In2TiHf9 (space group P4/mmm, tetragonal) by HSE06 → DOS within ~0.4 eV of E_F 0.787 states/eV per atom
ZnAg3Sc2Mg2 (space group P-4m2, tetragonal), point defect Cd_Mg, 25% Cd doping by LDA → DOS within ~0.4 eV of E_F 0.585 states/eV per atom
Zr3Hf2BN4 (space group C2/m, monoclinic) by AM05 → DOS within ~0.4 eV of E_F 0.264 states/eV per atom
ZnTi3 (space group Pm-3m, cubic) by r2SCAN → DOS within ~0.4 eV of E_F 1.125 states/eV per atom
SnBa2Ge (space group P21/m, monoclinic), point defect V_Ge⁰, 32-atom simulation cell by BEEF-vdW → DOS within ~0.4 eV of E_F 0.536 states/eV per atom
PtPd14Cu (space group Amm2), neutral O interstitial, 48-atom cell by HSE06 → DOS within ~0.4 eV of E_F 1.105 states/eV per atom
ZnRh2Hf (space group P4/mmm, tetragonal), point defect C_i⁰, 32-atom simulation cell by EV93 → DOS within ~0.4 eV of E_F 0.282 states/eV per atom
Hf2Ge (space group I4/mcm), Zn substituting for Ge, 1 in 8 by HSE06 → DOS within ~0.4 eV of E_F 0.406 states/eV per atom
IrNiCuS4 (space group Imma, orthorhombic), point defect Rh_Ir, 1 in every 4 substituted by r2SCAN → DOS within ~0.4 eV of E_F 0.457 states/eV per atom
AlCu3Nb2 (space group P63/mmc, hexagonal) by HSE06 → DOS within ~0.4 eV of E_F 0.548 states/eV per atom, spin polarisation near the Fermi level -45.94 %, largest local spin magnetic moment μ_spin 0.694 Bohr magnetons
IrBa2O4 (space group I4/mmm, tetragonal), point defect Se_O (next to 1 Ir), 1 in every 20 substituted by r2SCAN+D3(BJ) → DOS within ~0.4 eV of E_F 0.470 states/eV per atom
Zr4Zn2In5 (space group P2/m) by LDA (VWN) → DOS within ~0.4 eV of E_F 0.500 states/eV per atom
Ga6Ca2SiGe (space group Amm2, orthorhombic) by MS0 → DOS within ~0.4 eV of E_F 0.270 states/eV per atom
MoTiSe2Te2 (space group P3m1, trigonal), point defect S_Se (site 4 of 4), 1 in every 12 substituted by AM05 → DOS within ~0.4 eV of E_F 0.507 states/eV per atom
FeCo2Ge2 (space group Pmma) by PBEsol (remark: doubtful: it relaxed to a cell whose proportions differ from the given one's by over 8%) → DOS within ~0.4 eV of E_F 0.870 states/eV per atom, spin polarisation near the Fermi level -28.46 %, largest local spin magnetic moment μ_spin 2.184 Bohr magnetons
Zn7Pd2Zr3 (space group C2/m, monoclinic), point defect V_Pd⁰, 36-atom simulation cell by r2SCAN → DOS within ~0.4 eV of E_F 0.758 states/eV per atom